{"formula": "hexagonal La2O3", "sg": "P-3m1", "case": "Si on La's site next to interstitial O, charge -1, at a 4-fold site of O, C1 but nearly Cs symmetry", "xc": "RPBE at r2SCAN's lattice", "remark": "the structure may be metastable in r2SCAN", "average Si–O bond length over 4 bonds to the defect Si [Å]": 1.675}